Simulation summary

Calculations on Ca2TeSe (P4/mmm, No. 123) with LAK yield a polycrystalline shear modulus in the Voigt-Reuss-Hill approximation of 32.43 GPa, a Hill-averaged Young's modulus of 78.97 GPa, a polycrystalline Poisson's ratio ν (Hill average) of 0.218, a polycrystalline longitudinal sound velocity of 4.774 km s⁻¹, a S-wave velocity of the polycrystalline material of 2.868 km s⁻¹ and a Debye temperature from elastic constants of 303.3 K.
Calculations on a 2D sheet of TaSnSe4 (P2/m, No. 10) (1L) with DFT (LDA) yield an energy of cleavage of 0.35 J m⁻².
Calculations on the neutral F(i) defect in boron nitride (BN) (P-6m2, No. 187) (supercell of 36 atoms, under nitrogen-rich conditions) with DFT (LDA) (remark: doubtful: it includes the strain energy of another functional's geometry) yield a ΔE_f of -0.26 eV.
Calculations on a zinc-blende aluminium antimonide(110) slab (17.6 Å slab) with DFT-PBE yield a surface energy per unit area of 0.55 J m⁻².
Calculations on the (001) surface of rock-salt ZrN (Fm-3m) (20.4 Å film) with DFT-PBEsol yield an average nearest-neighbor distance ⟨d_NN⟩ of 2.240 angstrom, a slab thickness d between the centres of the outermost atoms of 18.29 angstrom and a minimum interatomic distance of 2.136 angstrom.
With DFT-PBE, we obtain for the P(Si) defect (site 1 of 3) in 6H-carborundum (P6_3mc, No. 186) (16.7% P doping) a calculated energy of the lowest unoccupied state relative to the highest occupied state of 0.000 eV.
With DFT-PBEsol, we obtain for a (110) film of FeCo (about 8 Å thick, with Al for the outermost Co) a D(E) averaged from about 0.2 eV below to about 0.2 eV above E_F of 0.949 states/eV per atom, a spin polarization around the Fermi energy of -57.08 % and a maximum spin magnetic moment on a single atom of 2.551 Bohr magnetons.
With DFT-PBE, we obtain for the neutral V(B) defect in titanium monoboride (TiB) (Pnma, No. 62) (32-atom simulation cell) a D(E) averaged from about 0.4 eV below to about 0.4 eV above E_F of 0.608 states/eV per atom.
Calculations on a tetragonal lithium indate(001) slab (7.1 Å slab) with DFT-PBE yield an EA of 4.40 eV.
With DFT-PBEsol, we obtain for the neutral V(Al) defect (next to 8 Al, 1 Nb, 1 Ti and 2 W) in TiNbW2Al12 (I4/mmm, No. 139) (32-atom simulation cell) a D(E) averaged from about 0.4 eV below to about 0.4 eV above E_F of 0.321 states/eV per atom.
With DFT-PBE, we obtain for TlIn (Imma, No. 74) a unit-cell parameter a of 6.906 angstrom, a b lattice parameter of 9.718 angstrom, a length of lattice vector c of 6.893 angstrom, a calculated density of 9.167 g/cm³, an average nearest-neighbor distance ⟨d_NN⟩ of 3.443 angstrom and a minimum interatomic distance of 3.443 angstrom.
Calculations on HfZr2CN2 (Immm, No. 71) with DFT-PBE yield a unit-cell parameter a of 3.263 angstrom, a b lattice parameter of 4.609 angstrom, a length of lattice vector c of 9.814 angstrom, a calculated density of 9.023 g/cm³, an average nearest-neighbor distance ⟨d_NN⟩ of 2.283 angstrom and a minimum interatomic distance of 2.274 angstrom.